Computed values

## freestanding (111)-oriented HfO2 thin film 5 cation layers thick, cut from the ferroelectric orthorhombic Pca2_1 phase, polar axis c, 1×2 cell, with 3 × (OH⁻ added on the positive face and H⁺ added on the negative face) per 90 Å² cell
r2SCAN on r2SCAN+rVV10 geometries results
remark: not checked against measurements; includes the effect of the field from its faces' net charge
slab energy in excess of the bulk crystal and free H2O at 0 K, divided by the total area of both surfaces: 0.978 J/m2
energy with respect to the bulk monoclinic (P21/c) phase and isolated H2O at 0 K: 336.0 meV per cation
H2O adsorption energy per pair of charges placed on the faces, relative to the clean slab (negative if exothermic): -1.956 eV

## a free-standing (001) film of 6 cation layers cut from polar orthorhombic (Pca21) Hf0.5Zr0.5O2, polar axis c, Hf and Zr in alternate planes, with 1 HF taken up on each face per 26 Å² cell, faces named by its polarization as cut
one-shot HSE06 on r2SCAN+rVV10 orbitals and geometries results
remark: not checked against measurements; the film left that phase as it relaxed, and what it became depends on the search
slab energy in excess of the bulk crystal and free HF at 0 K, divided by the total area of both surfaces: 0.353 J/m2
energy with respect to the bulk monoclinic (P21/c) phase and isolated HF at 0 K: 163.8 meV per cation